First-principles data

Calculations on the (11-20) surface of CdZn3S2Te2 in P3m1 (8.3 Å film) with r²SCAN+SOC (remark: doubtful: it includes the strain energy of another functional's geometry) yield a surface energy of 0.28 J/m2. Calculations on KBiSSe in R3m with HSE12s yield a theoretical smallest direct gap of 2.309 eV. Calculations on the neutral As_i defect in Mo4As3P in Pm (32-atom cell) with OFR2 yield a density of states within about 0.4 eV of the Fermi level of 0.620 states/eV per atom. With r2SCAN meta-GGA, we obtain for the CoAgAl2 (100) surface in I-4m2 (5.5 Å film) a theoretical band gap of 0.00 eV. With HISS, we obtain for the Zr_Ti defect in Ti2In3 in P4/m (1 in 12) a density of states within about 0.4 eV of the Fermi level of 0.386 states/eV per atom. Calculations on the Bi_Mg defect (site 1 of 2) in MgCdTe2 in R3m (1 in 8) with HISS yield a theoretical widest gap near the Fermi level of 1.141 eV, a theoretical gap between filled and empty levels of 1.141 eV, a net spin moment of the cell of 1 μB and a largest spin moment on one atom of 0.432 μB. Calculations on CuAuBi2Te6 in Cm with HSE06 hybrid DFT yield a mean distance from Cu to its 4 nearest neighbours of 2.620 Å and a mean distance from Au to its 4 nearest neighbours of 2.736 Å. With WC, we obtain for LuCuO3 in R-3c a density of states within about 0.4 eV of the Fermi level of 0.278 states/eV per atom. With HSE12, we obtain for CaMg5La2 in I4/mmm a theoretical band gap of 0.00 eV. With HSEsol+SOC, we obtain for the MgTaRh2 (110) surface in P4/mmm (10.7 Å film) (remark: doubtful: it includes the strain energy of another functional's geometry) a surface energy of 2.08 J/m2. Calculations on the neutral Li_i defect in Sr2MgS3 in P-3m1 (24-atom cell, from the pure elements) with WC (remark: doubtful: it includes the strain energy of another functional's geometry) yield a defect formation energy of 1.39 eV. With r2SCAN meta-GGA, we obtain for the (10-11) surface of CoNi4 in R-3m (8.5 Å film) a surface energy of 2.56 J/m2.